prereaction complex for the ligand exchange CuCl(g) + GeH4(g) → CuH(g) + GeH3Cl(g), multiplicity: singlet; PW6B95-D3(BJ)//ωB97X-D3(BJ) (remark: not checked against measurements); H_rel (298 K, separated reactants as zero) -88.2 kJ/mol
reaction intermediate of WOF4 + In(CH3)3 → WO(CH3)F3 + In(CH3)2F (ligand exchange, gas phase), singlet state, old and new bonds both present; PBE0-D3(BJ)//ωB97X-D3(BJ) (remark: not checked against measurements); H_rel (298 K, separated reactants as zero) -29.4 kJ/mol